Calculated properties

5-layer stack of WS2 in AbA CaC AbA BcB CaC stacking, sites lettered from the bottom, anions in capitals by LDA (remark: not checked against measurements) => lattice constant (fixed at the lone layer's) 3.131 Å, electrostatic potential step (vacuum above minus below) -157.0 mV, out-of-plane 2D polarization (positive upward) -1.390 pC/m
5-layer stack of BN in Ab Ba Ac Cb Bc stacking, sites lettered from the bottom, anions in capitals by r²SCAN+rVV10 => lattice constant (fixed at the lone layer's) 2.498 Å